We ran r2SCAN+rVV10 on trigonal LiAgMn₂TiSe₆ in P312, trigonal (remark: doubtful: it includes the strain energy of another functional's geometry) and found that its alloy formation enthalpy from the P3̄1m parent compounds Ag₂Mn₂TiSe₆ and Li₂Mn₂TiSe₆ is -5.728 meV atom⁻¹.